DFT results

Q: What does GLLB-SC give for Nb2MoO8 in Cmm2 (remark: doubtful: the result may have an error that comes from the set-up or the analysis)?
A: The m_e* is 1.97 m_e.

Task: estimate the GLLB-SC result for Na2Ga2SeTe3 in Fmm2 (+2.4% (010) biaxial strain).
Answer: m_e* 0.27 m_e

Task: estimate the DFT (r2SCAN) result for Ba2ZnP2 in Cmc21.
Answer: m_e* 0.51 m_e

Task: estimate the vdW-DF2 result for ScBiS3 in R3c (+2% (0001) biaxial strain) (remark: doubtful).
Answer: m_e* 0.91 m_e

Q: What does DFT-PBEsol give for Y2ScNbO7 in Cmcm (remark: doubtful)?
A: The m_e* is 1.80 m_e.

Q: What does hybrid DFT (HSE06) give for In2AlP2As in Cm (on the lattice of In2GaP2As)?
A: The m_e* is 0.11 m_e.

Q: What does BLYP give for KMgPO4 in P21/c?
A: The m_e* is 0.50 m_e.

Task: estimate the rVV10 result for C3H12GaN in R3m (remark: doubtful).
Answer: m_e* 2.17 m_e